Simulation summary

r2SCAN gives Al3 Sc1 (Pm-3m, #221) (L12 structure, confined uniaxial strain perpendicular to (111), laterally clamped cell) (remark: not checked against measurements) an ideal strength in uniaxial strain (first peak of the true stress) of 16.1 GPa, an engineering tensile strain at the peak stress of 18 % and a ratio of the ideal strength to the longitudinal modulus of 0.077.